{"compound": "low-density amorphous InGaZnO4 (4.75 g/cm³)", "system": "Zn atom (bonded to 4 O; 2.75 Å from the defect) at interstitial H (charge -1; as a hydroxyl; nearest metals In at 2.5 Å, Zn at 2.7 Å, Zn at 2.7 Å, In at 3.6 Å and Ga at 3.6 Å)", "method": "LAK on r²SCAN geometries", "remark": "such values missed their lab check; a learned potential made the glass; metals trap two of the electrons, and in HSE06 such forms are almost never as stable as charge +1", "quadrupole coupling C_Q of ⁶⁷Zn [MHz]": 35.6}